First-principles data

Calculations on Ba2GdCu3O7 (Pmmm) with r2SCAN yield a mean atoms-in-molecules (AIM) basin volume for Ba of 21.8 Å³, a mean atoms-in-molecules (AIM) basin volume for Gd of 13.6 Å³, a mean atoms-in-molecules (AIM) basin volume for Cu of 10.5 Å³ and a mean atoms-in-molecules (AIM) basin volume for O of 12.1 Å³. With HSE06, we obtain for Se3TiV (R-3, no. 148) a theoretical VBM–CBM gap of 0.89 eV. Calculations on BrCl2KMn (P4/mmm, no. 123) with r²SCAN+U+rVV10 shifted to the HSE06 gap yield a RI at 589 nm (polarization ⊥ c) of 1.80 and a RI at 589 nm (along c) of 1.84. Calculations on BaIn4Sn2 (Cmmm, no. 65) with r2SCAN yield a cell volume per atom of 30.6 Å³/atom. Calculations on VFeIr6 (P4/mmm) with r2SCAN yield a density of states at the Fermi level of 0.86 per eV per atom. Calculations on Al6Ir5Mn (Cmmm, no. 65) with r2SCAN yield a theoretical fundamental gap including spin–orbit effects of 0.00 eV. Calculations on Hf6NP2 (C2/m, no. 12) with r2SCAN yield an unscreened free-electron (Drude) plasma energy of 3.28 eV, a smallest principal Drude plasma energy ħω_p of 2.26 eV, an energy of the lowest plasmon mode of 19.75 eV, a percentage of solar radiation absorbed by an opaque slab of 46 %, a visible light transmission (VLT) through a 10 nm film of 23 % and an energy width ΔE of the hyperbolic window of 0.00 eV. Calculations on O6PbRuTe (P312, no. 149) with r2SCAN yield a cell volume per atom of 14.3 Å³/atom. With r2SCAN, we obtain for MoMnRhGe (F-43m) an electron occupation of the 4d subshell per molybdenum atom of 5.5, a molybdenum 4d band centre (filled states only, Fermi level at zero) of -2.57 eV, an electron occupation of the 3d subshell per manganese atom of 5.6, a manganese 3d band centre (filled states only, Fermi level at zero) of -2.78 eV, an electron occupation of the 4d subshell per rhodium atom of 8.4 and a rhodium 4d band centre (filled states only, Fermi level at zero) of -3.19 eV. Calculations on CaRu2Zn3 (P6/mmm, no. 191) with r2SCAN yield an electron occupation of the 4d subshell per ruthenium atom of 8.0, a ruthenium 4d band centre (filled states only, Fermi level at zero) of -1.81 eV, an electron occupation of the 3d subshell per zinc atom of 10 and a zinc 3d band centre (filled states only, Fermi level at zero) of -7.14 eV. With r²SCAN+rVV10, we obtain for C4H4ILiO5 (P2_1/c, no. 14) a distance between the nearest hydrogen and oxygen atoms of 0.97 angstrom, a distance between the nearest hydrogen and carbon atoms of 1.08 angstrom, a distance between the nearest carbon and oxygen atoms of 1.22 angstrom, a minimum C–C interatomic distance of 1.34 angstrom, a distance between the nearest lithium and oxygen atoms of 1.88 angstrom and a distance between the nearest carbon and iodine atoms of 2.09 angstrom. Calculations on Au2GaNa6 (R-3m, no. 166) with r2SCAN yield a cell volume per atom of 25.1 Å³/atom.